{"formula": "NaLiPdF6", "sg": "P312", "xc": "SevenNet-0 (machine-learned potential)", "polycrystalline shear modulus in the Voigt-Reuss-Hill approximation [GPa]": 14.97, "Hill-averaged Young's modulus [GPa]": 38.87, "c11 [GPa]": 61.02, "c12 [GPa]": 28.87, "c13 [GPa]": 20.71, "c33 [GPa]": 38.27}
{"formula": "CoNiAgIr", "sg": "Pmm2", "xc": "PET-OMat-S (machine-learned potential)", "polycrystalline shear modulus in the Voigt-Reuss-Hill approximation [GPa]": 61.35, "Hill-averaged Young's modulus [GPa]": 162.7, "Hill-averaged Poisson ratio": 0.326, "longitudinal sound velocity vl (polycrystalline) [km/s]": 4.347, "transverse sound velocity vt of the polycrystalline aggregate [km/s]": 2.208, "Debye temperature (elastic) [K]": 307.3}
{"formula": "Ag2Zn2AlGaTe6", "sg": "P1", "xc": "PET-OMAD-S+D3(BJ) (machine-learned potential)", "polycrystalline shear modulus in the Voigt-Reuss-Hill approximation [GPa]": 18.83, "Hill-averaged Young's modulus [GPa]": 50.54, "highest Gamma-point phonon wavenumber of the calculated cell [cm-1]": 337.6, "ΔH_mix relative to AgZnGaTe3 (Cm) and AgZnAlTe3 (Cm) [meV per atom]": 0.243, "Hill-averaged Poisson ratio": 0.342, "longitudinal sound velocity vl (polycrystalline) [km/s]": 3.645}
{"formula": "Be4Te3O", "sg": "P-43m", "xc": "GGA-PBEsol", "polycrystalline shear modulus in the Voigt-Reuss-Hill approximation [GPa]": 50.39, "Hill-averaged Young's modulus [GPa]": 124.3, "c11 [GPa]": 126.4, "c12 [GPa]": 53.51, "c44 [GPa]": 62.62, "Hill-averaged Poisson ratio": 0.234}